DFT results

Formula; Space group; Functional; Mass per unit volume [g cm⁻³]; Formation energy with respect to competing phases [meV per atom]; Cohesive energy of the solid [eV atom⁻¹]; Electronic density of states at the Fermi level N(EF) [per eV per atom]
Hf₂ZrNbWC₅; P6₃mc, no. 186; r2SCAN; 11.06; 28; 7.87; 0.23